{"compound": "SiH3Cl* → SiH3* + Cl* on Si-terminated C54-TiSi2(111) with preadsorbed CH3 at 10.3 nm⁻²", "system": "A = 1.36 nm²", "method": "harmonic transition-state theory on optB88-vdW//rev-vdW-DF2", "remark": "the same calculation in rev-vdW-DF2 missed its lab check on clean surfaces' barriers; the surface itself rearranges; the layer rearranges into a lower form than its reference; the layer has a lower arrangement that the search missed; counts from the reactant's rearranged layer; the top may be too high, as its layer is in a higher form than the reactant's; may include a further rebuilding of the surface; the barrier may be too low, as DFT didn't follow the whole path", "log10 of the forward rate constant in s⁻¹ (200 °C)": -17.7, "log10 of the forward rate constant in s⁻¹ (300 °C)": -12.9, "log10 of the forward rate constant in s⁻¹ (400 °C)": -9.5}
{"compound": "amorphous gallium zinc oxide with an atomic Ga:Zn ratio of 2:1", "system": "O atom (bonded to 3 Ga; 3.28 Å from the defect) at an O vacancy (charge +2; the missing O was bonded to 3 Ga; nearest metals Ga at 2.0 Å, Ga at 2.5 Å, Ga at 3.1 Å, Ga at 3.5 Å and Ga at 3.5 Å)", "method": "HSE06 on r2SCAN geometries", "remark": "such values missed their lab check; a learned potential made the glass", "quadrupole coupling C_Q of ¹⁷O [MHz]": 4.98}
{"compound": "amorphous In-Ga oxide (In:Ga = 3:1)", "system": "metal with a share of the trapped electrons at an O vacancy (charge 0)", "method": "HSE06 on r2SCAN geometries", "remark": "such values missed their lab check; a learned potential made the glass; some sites may ionize in a larger cell; some sites aren't minima in HSE06", "size of the quadrupole coupling C_Q of ⁷¹Ga (mean over 14 sites where that is Ga) [MHz]": 18.0, "size of the quadrupole coupling C_Q of ⁷¹Ga (lowest of 14 sites where that is Ga) [MHz]": 10.6, "size of the quadrupole coupling C_Q of ⁷¹Ga (highest of 14 sites where that is Ga) [MHz]": 29.3, "scatter (1σ) of the size of the quadrupole coupling C_Q of ⁷¹Ga (over 14 sites where that is Ga) [MHz]": 5.4}
{"compound": "Mo(110)-(2×1)-O, 0.5 ML O in threefold hollow sites", "system": "one impact of a neutral 15 eV Ar atom, normally incident, offset 0.1 Å from the centre of the widest interatomic gap at the top, straight-line path 1.57 Å from one Mo 0.1 Å below the top and 1.60 Å from a second Mo 0.1 Å below the top, Ts = 0 K, depth positive into the host from its highest atom, negative above", "method": "r2SCAN molecular dynamics", "remark": "one trajectory, not a mean", "kinetic energy of the projectile (at 1.3 fs) [eV]": 15.03, "kinetic energy of the projectile (at 8.9 fs) [eV]": 14.98, "kinetic energy of the projectile (at 16.6 fs) [eV]": 14.58, "kinetic energy of the projectile (at 24.5 fs) [eV]": 13.12, "kinetic energy of the projectile (at 33.1 fs) [eV]": 8.60, "kinetic energy of the projectile (at 40 fs) [eV]": 3.26}
{"compound": "Sb-site-doped InSb (F-43m) with 4.5×10²⁰ Se atoms per cm³ (3.12% of that sublattice)", "system": "ordered doping with neutral centers, lattice parameters constrained to undoped r2SCAN+rVV10 values, excluding spin-orbit coupling", "method": "HSE06 on r2SCAN geometries", "remark": "this method missed its lab check; the sampled k-points may miss some valleys", "rise of the absorption edge (undoped host with as many electrons in jellium) [eV]": 1.028, "optical effective mass (undoped host with as many electrons in jellium) [m_e]": 0.176, "unscreened plasma energy (undoped host with as many electrons in jellium) [eV]": 1.88}
{"compound": "single Mo atom adsorbed at an A-type, square-microfaceted step of Re(0001)", "method": "RPBE", "remark": "the same calculation in r2SCAN+rVV10 missed its lab check on metal adatoms", "adsorption energy at the step's foot, from the free atom (negative if bound) [eV]": -5.701}
{"compound": "Mo vacancy near the interface of amorphous SiO2 on monolayer MoS2", "system": "3.1 Å into monolayer MoS2 from interface 2, site bonded to 6 S", "method": "HSE06+D3(BJ)", "remark": "one site in one model; includes a wider rearrangement of the stack; the carrier is trapped on other atoms nearby; not converged with the cell's size; this method missed its lab check", "transition level above valence band of monolayer MoS2 (+1/0) [eV]": 0.25, "transition level below conduction band of monolayer MoS2 (+1/0) [eV]": 1.87, "transition level above valence band of amorphous SiO2 (+1/0) [eV]": 3.03, "transition level below conduction band of amorphous SiO2 (+1/0) [eV]": 4.44, "transition level above valence band of monolayer MoS2 (0/-1) [eV]": 0.82, "transition level below conduction band of monolayer MoS2 (0/-1) [eV]": 1.30}
{"compound": "hydroxylated hexagonal-phase La2O3 (0001) (OH coverage = 10.0 nm⁻²)", "system": "reaction O-Zr(NMe2)3* + H2O → O-Zr(NMe2)2(OH)* + HNMe2 (co-reactant's ligand exchange; following O-H* + Zr(NMe2)4 → O-Zr(NMe2)3* + HNMe2; the grafted Zr is bonded to one O and two OH of the surface), surface supercell of 1.20 nm²", "method": "r2SCAN+rVV10", "length of the new Zr-O bond in the product [Å]": 2.11}
{"compound": "initially bare CoSi2(111), ending in a Si-Co-Si trilayer, after adsorbing 3.6 S per nm²", "system": "reaction S(g) → S(surface), 1.10 nm² cell", "method": "RPBE//r2SCAN+rVV10", "remark": "not checked against measurements; a rebuilt layer, which a real surface needn't reach", "mean reaction energy (from zero up to this coverage) [eV]": -3.88}
{"compound": "Cu(dmap)2 adsorbed on Al-terminated θ-CuAl2(001) precovered with 10.9 O per nm²", "system": "1.83 nm² cell, dmap: 1-dimethylamino-2-propoxide", "method": "rev-vdW-DF2", "remark": "the surface itself rearranges; the layer rearranges into a higher form than its reference, and a lower one may exist; an adsorbed state may be short-lived; it may split as it lands; the layer has a lower arrangement that the search missed", "shortest bond from adsorbate Cu to surface Al [Å]": 2.76, "shortest bond from adsorbate O to surface Al [Å]": 1.77, "C-C bond length within the adsorbate [Å]": 1.53, "longest C-O bond length within the adsorbate [Å]": 1.42, "longest Cu-N bond length within the adsorbate [Å]": 2.32, "longest C-N bond length within the adsorbate [Å]": 1.49}
{"compound": "amorphous indium zinc oxide with an atomic In:Zn ratio of 1:5", "system": "Zn atom (bonded to 4 O and 1 H; to 4 O without the defect; 1.87 Å from the defect) at interstitial H (charge -1; as H on metal; nearest metals Zn at 1.6 Å, Zn at 1.9 Å, Zn at 2.1 Å, Zn at 3.0 Å and Zn at 3.1 Å)", "method": "r²SCAN", "remark": "such values missed their lab check; a learned potential made the glass; usually not the lowest form at this charge; the sign means little, as η is near 1", "quadrupole coupling C_Q of ⁶⁷Zn [MHz]": 15.7, "field-gradient asymmetry η": 0.98}
{"compound": "Zn2SnO4 (P4122) with Ta on 6.25% of the Sn sites (7.7×10²⁰ cm⁻³)", "system": "periodic array of neutral dopants, at the undoped r2SCAN lattice, no spin-orbit coupling", "method": "LAK on r2SCAN geometries", "remark": "not checked against measurements", "dopant scattering potential for electrons (rms matrix element times cell volume, between states 0.63 Å⁻¹ apart and 1.11 eV from the band edge) [eV Å³]": 32}